First-principles data

the reaction RuOF4* → RuF4* + O* on Ru(0001) precovered with 11.8 F per nm², 1.02 nm² cell
functional: optB88-vdW//rev-vdW-DF2
remark: the same calculation in rev-vdW-DF2 missed its lab check on clean surfaces' barriers; it binds differently on the clean surface
ΔE$_{TS}$ relative to the clean surface (gas-phase reference for both): 5.56 eV